With HSE06, we obtain for Rb<sub>2</sub>MnF<sub>5</sub> (P4/mmm, no. 123) a formation energy from the elements of -2.89 eV/atom.

Calculations on trigonal cesium nonachlorodibismuthate (P-3m1, no. 164) with PBE yield a formation energy from the elements of -1.54 eV/atom.